Crystal; Space group; Functional; CIE L*; a* value; CIELAB b*; C*
In2Zn9Sr3; Immm, no. 71; r²SCAN; 86; -1; 1; 2
ordered RhSn0.5Ge0.5; Pmmn, no. 59; r²SCAN; 78; 1; 5; 5